According to r2SCAN meta-GGA, an ordered alloy with Pb on 1 of 16 Ge sites in Ge (Fd-3m) (neutral Ge15Pb cell of symmetry F-43m, in shear on (111) along [11-2], other stresses relaxed) has a Cauchy shear stress at 1.4% shear strain of 0.56 GPa, a Cauchy shear stress at 3.5% shear strain of 1.35 GPa, a Cauchy shear stress at 7% shear strain of 2.51 GPa, a Cauchy shear stress at 10.5% shear strain of 3.47 GPa, a Cauchy shear stress at 14% shear strain of 4.18 GPa and a Cauchy shear stress at 17.5% shear strain of 4.74 GPa.
According to DFT (PBEsol), cubic beryllium selenide (BeSe) (F-43m) (in shear on (111) along [11-2], other stresses relaxed) has a Cauchy shear stress at 42% shear strain of 8.58 GPa, a Cauchy shear stress at 45.5% shear strain of 8.75 GPa, a Cauchy shear stress at 49% shear strain of 8.78 GPa and a Cauchy shear stress at 50.7% shear strain of 8.72 GPa.